r2SCAN+rVV10 gives P-31m ditantalum nitride (10-10) deposited on P63/mmc ruthenium(10-11), lattice match 3 a work per unit area to separate the interface into two free surfaces of 4.84 J/m^2, a shortest interatomic distance across the interface of 2.24 Å and a Φ(Ta2N) − Φ(Ru) of -0.807 eV. r2SCAN+rVV10 gives Pnnm Ti2Se(100) deposited on Fm-3m copper(111), lattice match 4 a work per unit area to separate the interface into two free surfaces of 2.63 J/m^2, a shortest interatomic distance across the interface of 2.30 Å and a Φ(Ti2Se) − Φ(Cu) of -1.05 eV. r2SCAN+rVV10 predicts that P4/nmm CaHBr(001) on P63mc ZnO(11-20) has a work per unit area to separate the interface into two free surfaces of 0.602 J/m^2, a shortest interatomic distance across the interface of 2.61 Å and an interface dipole of -0.265 eV. r2SCAN+rVV10 gives P6/mmm SrPd5(10-10) deposited on R-3m potassium lanthanum sulfide (0001) (remark: this method failed a lab check: work of separation) a work per unit area to separate the interface into two free surfaces of 0.396 J/m^2.